First-principles data

*MoOF4 → *MoOF3 + *F on Mo(110) predosed with silicon to 10.7 atoms nm⁻², surface cell area 1.12 nm²; harmonic transition-state theory on rev-vdW-DF2 (remark: this method missed its lab check on clean surfaces' barriers; may be too fast, as any rise to the separated fragments isn't counted); 200 °C forward rate constant, log10(k/s⁻¹): 11.3; 300 °C forward rate constant, log10(k/s⁻¹): 11.4; 400 °C forward rate constant, log10(k/s⁻¹): 11.5; log10 γ at 300 °C, γ = reaction probability per gas-surface collision: 0.0
decomposition of surface-bound NH3 to surface-bound NH2 and hydrogen adatom on Ir(100); harmonic transition-state theory on RPBE//rev-vdW-DF2; 200 °C forward rate constant, log10(k/s⁻¹): 0.7; 300 °C forward rate constant, log10(k/s⁻¹): 2.7; 400 °C forward rate constant, log10(k/s⁻¹): 4.1; log10 of the site-normalized backward rate constant in s⁻¹ at unit coverages, 300 °C: 1.2; log10 γ at 300 °C, γ = reaction probability per gas-surface collision: -5.9
the reaction Rh(CH2CHCH2)(CO)2* → Rh(CO)2* + CH2CHCH2* on Rh(111) precovered with 7.9 CO per nm², 1.01 nm² cell; harmonic transition-state theory on r2SCAN+rVV10//rev-vdW-DF2 (remark: the same calculation in rev-vdW-DF2 missed its lab check on clean surfaces' barriers; the barrier may be too high, as the path starts above the reactants' lowest state; the energy of spin polarization is rev-vdW-DF2's; the layer rearranges into a higher form than its reference, and a lower one may exist; a lower path may have been missed; the slab's lower magnetic state isn't used; may be too fast, as any rise to the separated fragments isn't counted); 200 °C forward rate constant, log10(k/s⁻¹): -11.5; 300 °C forward rate constant, log10(k/s⁻¹): -6.7; 400 °C forward rate constant, log10(k/s⁻¹): -3.3; log10(reaction probability per collision from the gas) at 300 °C, site blocking by the layer ignored: -2.6
the reaction CH2CCC* → CH2C* + C2* on Co/Si-terminated CoSi2(110); harmonic transition-state theory on rev-vdW-DF2 (remark: this method missed its lab check on barriers; the barrier may be too low, as DFT didn't follow the whole path); 200 °C forward rate constant, log10(k/s⁻¹): -3.9; 300 °C forward rate constant, log10(k/s⁻¹): -0.9; 400 °C forward rate constant, log10(k/s⁻¹): 1.3; log10 of the site-normalized backward rate constant in s⁻¹ at unit coverages, 300 °C: 5.9
the reaction Hf(cyclo[C(CH2)CHCHCHCH])(CH3O)(MeCp)(CH3)* → Hf(CH3O)(MeCp)(CH3)* + cyclo[C(CH2)CHCHCHCH]* on Hf/N-terminated HfN(100); harmonic transition-state theory on rev-vdW-DF2 (remark: this method missed its lab check on barriers; an adsorbate's ring lies on the surface, and has nearly left its metal; the saddle has no imaginary mode on a rigid slab); 200 °C forward rate constant, log10(k/s⁻¹): 9.4; 300 °C forward rate constant, log10(k/s⁻¹): 10.1; 400 °C forward rate constant, log10(k/s⁻¹): 10.6
reaction Ru(chd)(CO)3* + O* → Ru(chd)(CO)2* + CO2* on Ru(10-15) precovered with 5.9 O per nm², 1.69 nm² cell, chd: 1,3-cyclohexadiene; harmonic transition-state theory on rev-vdW-DF2 (remark: this method missed its lab check on clean surfaces' barriers; a ligand is bound by another atom than usual; the layer rearranges into a higher form than its reference, and a lower one may exist; an adsorbed state may be short-lived; the barrier may be far too high, as the path may not begin at the reactant's lowest pose; the search may have missed a lower arrangement of the layer; may be too fast, as any rise to the separated fragments isn't counted); base-10 logarithm of the per-site forward rate constant in s⁻¹ at 200 °C and unit coverages: -2.8; base-10 logarithm of the per-site forward rate constant in s⁻¹ at 300 °C and unit coverages: 0.1; base-10 logarithm of the per-site forward rate constant in s⁻¹ at 400 °C and unit coverages: 2.0
reaction Ni(dmap)2* → Ni(CH3N(CH3)CH2C(CH3)O)(dmap)* + H* on Ni/Si-terminated NiSi(111) precovered with 2.6 H per nm², 1.54 nm² cell, dmap: 1-dimethylamino-2-propoxide; harmonic transition-state theory on optB88-vdW//rev-vdW-DF2 (remark: the same calculation in rev-vdW-DF2 missed its lab check on clean surfaces' barriers; the layer rearranges into a higher form than its reference, and a lower one may exist; may be too fast, as any rise to the separated fragments isn't counted); 200 °C forward rate constant, log10(k/s⁻¹): -5.0; 300 °C forward rate constant, log10(k/s⁻¹): -1.9; 400 °C forward rate constant, log10(k/s⁻¹): 0.3; log10(reaction probability per collision from the gas) at 300 °C, site blocking by the layer ignored: 0.0
reaction Ni(tmeda)(C2H5)Cl* → Ni(tmeda)Cl* + C2H5* on Al-terminated Ni2Al3(10-11), tmeda: tetramethylethylenediamine; harmonic transition-state theory on rev-vdW-DF2 (remark: this method missed its lab check on barriers; a bond is so stretched that an adsorbate may be little more than its pieces; a pose with a barely broken bond is lower); 200 °C forward rate constant, log10(k/s⁻¹): 9.7; 300 °C forward rate constant, log10(k/s⁻¹): 10.2; 400 °C forward rate constant, log10(k/s⁻¹): 10.6
scission of surface-bound RuCl2(CO)2 into surface-bound RuCl2(CO) and CO on the Al/Ru termination of RuAl(110); harmonic transition-state theory on rev-vdW-DF2 (remark: this method missed its lab check on barriers; an earlier saddle may be higher); 200 °C forward rate constant, log10(k/s⁻¹): 9.7; 300 °C forward rate constant, log10(k/s⁻¹): 10.3; 400 °C forward rate constant, log10(k/s⁻¹): 10.7; log10 of the site-normalized backward rate constant in s⁻¹ at unit coverages, 300 °C: 9.3